First-principles data

r²SCAN+rVV10 predicts that the reaction C (second layer) + Si (top layer) → C (top layer) + Si (second layer) (direct exchange between the top two layers; the two bonded atoms swap places directly, with no adatom or vacancy to help) on Cl-terminated Si(001)-(2×1) (2.36 nm² cell) (remark: not checked against measurements) has an E_rxn of 1.34 eV. ωB97M-V//ωB97X-D3(BJ) predicts that gaseous AlCl2(hfac) (name: dichloro(hexafluoroacetylacetonato)aluminium) has a C 2p contribution to the orbital from which the electron is removed in vertical ionisation of 50 %, an O 2p contribution to the orbital from which the electron is removed in vertical ionisation of 34 %, a Cl 3p contribution to the orbital from which the electron is removed in vertical ionisation of 12 % and an RMS radius of the orbital vacated by vertical ionization of 2.0 Å. rev-vdW-DF2//r²SCAN+rVV10 gives WF6 adsorbed on GaN(0001), with OH on three in four of the top Ga atoms and H2O on the rest (coverage 0.95 per nm², intact) (remark: not checked against measurements; the slab has an unscreened polarization field; the surface is metastable, as it has a lower form; a bond of the surface opens) a binding energy to the surface (negative if bound) of -1.33 eV. scalar-relativistic PBE0 gives the V + Se system (two neutral atoms in free space) (lowest electronic state found, relative to the separate atoms) (remark: not checked against measurements) an interaction potential at an internuclear distance of 2 Å of -3.340 eV. r2SCAN meta-GGA predicts that a Re_Zr center in baddeleyite (O2Zr) (net spin 1 μB at charge -2 and 0 μB at charge -3) (remark: one charge is never the lowest (negative U); the spin is unsure; this method missed its lab check) has a (2-/3-) charge transition level above the VBM of 3.86 eV and a (2-/3-) charge transition level below the CBM of 0.29 eV. r2SCAN meta-GGA gives Cl substituting for Si at the Σ9 (221)[1-10] symmetric tilt grain boundary in fluorite CoSi2 (substituting for Si 2.0 Å from the boundary plane, one solute atom per 1.27 nm²) (remark: not checked against measurements) a ΔE_seg from a substitutional site in bulk CoSi2 (negative = attractive) of -0.93 eV. r²SCAN ΔSCF on r²SCAN+rVV10 geometries gives a surface Si atom (bonded to 3 O, and to C of the adsorbate; 1.2 Å below the adsorbate-free surface's top heavy atom) beside reacted C2H4 (inserted into a surface Si-O bond) on dried amorphous SiO2 substrate with exposed, strained silicon sites and 1.4 × 10¹⁴ free OH groups per cm² (coverage 0.69 per nm²) (remark: its lab check passed, but had no case like this; one small patch, and a learned potential made the glass; the surface is metastable, as it has a lower form; other products may be lower) a Si 2p3/2 BE (vs. E_vac of the adsorbate-free surface, one-point calibration to experiment) of 108.42 eV, an E_B(Si 2p3/2) − E_B(substrate Si 2p3/2) of -0.39 eV, a Si 2p3/2 CLS in the initial-state approximation, relative to the substrate peak of -0.29 eV and a ΔBE_final(Si 2p3/2) vs. substrate peak of -0.10 eV. RPBE//rev-vdW-DF2 predicts that the reaction AlH(EtCp)* → AlH* + (EtCp)* on Al/Ir-terminated IrAl(110) has an E_a from the adsorbed reactant of 0.28 eV. r2SCAN meta-GGA predicts that an O atom (bonded to 2 In and 1 Zn; 2.02 Å from the defect) at an O vacancy (charge 0; the missing O was bonded to 3 In and 1 Zn; nearest metals In at 1.7 Å, Zn at 2.0 Å, In at 2.5 Å, In at 2.9 Å and In at 2.9 Å) in a-InGaZnO4 at a low density of 5.53 g/cm³ (remark: not checked against measurements; a learned potential made the glass; with the core hole its sign may differ) has an O 1s XPS binding energy shift (initial-state approximation) referenced to the mean of all O sites in the defect-free film of -0.53 eV and an initial-state chemical shift of the O 1s XPS binding energy from the same atom's defect-free value of -0.32 eV. DFT (PBEsol) gives Zn and Sn co-doped wurtzite AlN (8.33% and 8.33% of cation sites, respectively) (stress-free, one quasi-random Al40Zn4Sn4N48 cell, single domain) (remark: the same calculation in r2SCAN+rVV10 missed its lab check) a piezoelectric modulus d33 of 6.8 pm/V, a piezoelectric modulus d31 of -2.9 pm/V, a piezoelectric modulus d15 of -3.9 pm/V and a d33,f piezo coefficient of a clamped thin film (c-axis direction) of 4.92 pm/V. LAK + Boltzmann transport with a constant relaxation time predicts that the zirconium nickel oxide Zr3NiO [Cmcm, #63] (r2SCAN structure, axes a < c < b) (remark: the same calculation in r2SCAN missed its lab check on Hall coefficients for a constant mean free path; a component's sign depends on the scattering that is assumed) has a normal Hall coefficient at 295 K (low field along a, negative for n-type conduction) of -1.26 ×10⁻¹⁰ m³/C, a low-field Hall coefficient R_0 for H ∥ b at T = 295 K of -1.53 ×10⁻¹⁰ m³/C, an ordinary Hall resistivity per unit field ρ_H/B at 295 K for weak B along c (negative for electron-like conduction) of -1.18 ×10⁻¹⁰ m³/C and an orientationally averaged weak-field ordinary Hall coefficient at 295 K of -1.32 ×10⁻¹⁰ m³/C. transition-state theory on r²SCAN+rVV10 predicts that the reaction C4H10N* → C4H9N + H* at a full inhibitor layer of butylamine (bound by BuNH2 → C4H10N* + ½ H2; 6.1 per nm²) on bare Cu(111) (1.48 nm² cell) (remark: this method missed its lab check on layers' densities and losses) has a log10 of the site-normalized net reaction rate in s⁻¹ at 150 °C, with competing channels neglected of 1.4, a log10 of the site-normalized net reaction rate in s⁻¹ at 250 °C, with competing channels neglected of 3.7, a log10 of the site-normalized net reaction rate in s⁻¹ at 350 °C, with competing channels neglected of 5.2 and a log10 of the site-normalized net reaction rate in s⁻¹ at 450 °C, with competing channels neglected of 6.4.